We ran optB88-vdW on Sr at the Ta position (Sr<sub>Ta</sub>) (site 1 of 2) in triclinic bismuth tantalate (1 in 4) (remark: doubtful: it includes the strain energy of another functional's geometry) and found that its substitution energy E<sub>sub</sub> is 6.35 eV.